Computed values

1. Nb2W3Ta [Cmm2]: PBEsol K0 247 GPa
2. W3Hg [Pm-3n]: HISS softest optical mode frequency at q = 0 (negative if unstable) 65.96 1/cm
3. Al2Au2SeS3 [P1]: rMS-RPBEl computed electronic band gap 0.90 eV
4. antiperovskite Mg3NSb: r2SCAN atomic volume 16.4 Å^3/atom
5. Ag2MgSiTe4 [I-4]: PBEsol electron effective mass m* 0.10 m0
6. Ti2CAs [R3m]: r2SCAN atomic volume 13.3 Å^3/atom
7. HgCd4Se5 [R3m], at 4 GPa: r2SCAN computed electronic band gap 0.61 eV
8. Sr2LiNTe [P4/mmm]: PBEsol G_Hill 37.71 GPa, E_Hill 90.47 GPa, second-order elastic constant C11 110.8 GPa, second-order elastic constant C12 22.57 GPa, second-order elastic constant C13 26.83 GPa, second-order elastic constant C33 81.08 GPa
9. TaNbMo8 [Cmmm]: r2SCAN mean interatomic distance between niobium and its 8 nearest neighbouring atoms 2.787 Å
10. L12 TiNi3 [Pm-3m]: PBEsol+DMFT maximum dynamically screened moment of a d shell in the paramagnetic state 0.074 μ_B, max. d-shell μ_inst 1.612 μ_B, quasiparticle mass enhancement 1.189
11. IrV2C [R-3m]: LDA (remark: doubtful: it includes the strain energy of another functional's geometry) formation energy -0.57 eV atom⁻¹
12. D022 Al3Nb, biaxially strained by -2.4% in the (110) plane, cell otherwise fixed: PBEsol softest optical mode frequency at q = 0 (negative if unstable) 188.3 1/cm